DFT results

In the lab, unstrained InN (zincblende, F-43m) shows a band gap of 0.61 eV (direct).
Task: estimate the DFT (LDA) result for zinc-blende indium nitride (+0.8% biaxial strain in the (001) plane).
Answer: theoretical E_g 0.00 eV

Task: estimate the hybrid DFT (HSE06) result for Cu₂HfS₂Te₂Zn (No. 42) (at 4 GPa).
Answer: theoretical E_g 1.24 eV